First-principles data

According to r²SCAN+rVV10, glassy Si₀.₉₄Mg₀.₀₆O₁.₉₄ (remark: a learned potential made the glass; this method failed its lab check; its conductivities tend to be low) has a 100 K thermal conductivity by the Allen-Feldman (AF) method of 0.459 W/(m·K), a 150 K thermal conductivity by the Allen-Feldman (AF) method of 0.635 W/(m·K), a 200 K thermal conductivity by the Allen-Feldman (AF) method of 0.757 W/(m·K), a 250 K thermal conductivity by the Allen-Feldman (AF) method of 0.845 W/(m·K), a 400 K thermal conductivity by the Allen-Feldman (AF) method of 1.00 W/(m·K) and a 500 K thermal conductivity by the Allen-Feldman (AF) method of 1.06 W/(m·K).
At the r²SCAN+rVV10 level, amorphous Hf2Si2O5N2 (remark: a learned potential made the glass; this method failed its lab check; its conductivities tend to be low) shows a 100 K thermal conductivity by the Allen-Feldman (AF) method of 0.314 W/(m·K), a 150 K thermal conductivity by the Allen-Feldman (AF) method of 0.434 W/(m·K), a 200 K thermal conductivity by the Allen-Feldman (AF) method of 0.526 W/(m·K), a 250 K thermal conductivity by the Allen-Feldman (AF) method of 0.597 W/(m·K), a 400 K thermal conductivity by the Allen-Feldman (AF) method of 0.728 W/(m·K) and a 500 K thermal conductivity by the Allen-Feldman (AF) method of 0.775 W/(m·K).
At the r²SCAN+rVV10 level, amorphous As31Ge26Ga12Se31 (remark: a learned potential made the glass; this method failed its lab check; its conductivities tend to be low) shows a 600 K thermal conductivity by the Allen-Feldman (AF) method of 0.211 W/(m·K).
At the r²SCAN+rVV10 level, glassy Si₀.₇₄N₀.₁₇O₀.₀₉ (ρ = 2.383 g/cm³) (remark: a learned potential made the glass; this method failed its lab check; its conductivities tend to be low) shows a 100 K thermal conductivity by the Allen-Feldman (AF) method of 0.414 W/(m·K), a 150 K thermal conductivity by the Allen-Feldman (AF) method of 0.567 W/(m·K), a 200 K thermal conductivity by the Allen-Feldman (AF) method of 0.659 W/(m·K), a 250 K thermal conductivity by the Allen-Feldman (AF) method of 0.715 W/(m·K), a 400 K thermal conductivity by the Allen-Feldman (AF) method of 0.792 W/(m·K) and a 500 K thermal conductivity by the Allen-Feldman (AF) method of 0.813 W/(m·K).